Calculated properties

crystal  symmetry  case  method  work function [eV]  experimental value
orthorhombic ZrTi₃N  Cmcm, No. 63  (011) face  r2SCAN  3.9  -
cubic Pa₂Co₆B  Fm3̄m, No. 225  (311) face  r2SCAN  3.7  -
ErNiRh2B  P4/mmm  (101) surface, no spin  r2SCAN  3.9  -
hcp Gd  -  (202̄1) face  r2SCAN  3.2  Gd (P63/mmc): work function 3.075 eV (polycrystal, 300 K, Kelvin probe)
triclinic Pd₄Cu₅Sb  P1̄, No. 2  (101̄) face  r2SCAN  4.6  -
Ni3InSn2  P6/mmm  (10-10) surface, no spin  r2SCAN  4.5  -
L12 ScGa3  Pm-3m  (221) surface  r2SCAN  4.0  -
orthorhombic La₂InO  Cmcm, No. 63  (150) face  r2SCAN  2.9  -
monoclinic Ti₃NbO₈  P2/m, No. 10  (100) face  r2SCAN+rVV10  4.9  -
monoclinic Fe₃Pd₄  C2/m, No. 12  (112) face  r2SCAN  4.7  -
KSr6  R-3  (21-31) surface  r2SCAN  2.6  -
L12 YPt₃  Pm3̄m, No. 221  (111) face  r2SCAN  4.3  -
tetragonal TbCuAsH  P4/nmm, No. 129  (103) face  r2SCAN  3.8  -
trigonal Mn₄Fe₂Ga₃  P3̄m1, No. 164  (011̄2) face  r2SCAN  4.2  -
orthorhombic Sc₂Pt  Pnma, No. 62  (201) face  r2SCAN  3.1  -
OsGa  Pm-3m  (221) surface  r2SCAN  5.0  -
monoclinic Gd₅S₇  C2/m, No. 12  (101) face  r2SCAN+rVV10  3.9  -
orthorhombic Hf₃InO  Cmcm, No. 63  (021) face  r2SCAN  4.1  -
cubic Pd₂NbAl  Fm3̄m, No. 225  (221) face  r2SCAN  4.5  -
cubic Os₂TaAl  Fm3̄m, No. 225  (211) face  r2SCAN  4.3  -
orthorhombic ThNbC₂  Pnma, No. 62  (001) face  r2SCAN+rVV10  4.0  -
Y5CdTe4  I4/m  (310) surface  r2SCAN+rVV10  3.4  -
KCu4Sb2  R-3m  (0001) surface  r2SCAN+rVV10  1.6  -
B2 ScRh  -  (211) face  r2SCAN  3.4  -